{"compound": "amorphous SiO2 layer between (110)-oriented tungsten electrodes with an additional 1.8 oxygen atoms per square nanometre", "system": "model's only W atom bonded to 13 W in the electrode in a stack", "method": "PBEsol on r²SCAN geometries", "remark": "atoms' shifts narrowly missed their lab check; one small model of the interface; the stack has a lower, rebuilt form", "initial-state W 4f binding-energy shift (relative to the mean line inside the electrode) [eV]": 0.02}
{"compound": "amorphous HfO2 layer between (110)-oriented tungsten electrodes with an additional 6.2 oxygen atoms per square nanometre", "system": "model's only W atom bonded to nine W and two O in the electrode in a stack", "method": "PBEsol on r²SCAN geometries", "remark": "atoms' shifts narrowly missed their lab check; one small model of the interface; the stack has a lower, rebuilt form", "initial-state W 4f binding-energy shift (relative to the mean line inside the electrode) [eV]": 0.27}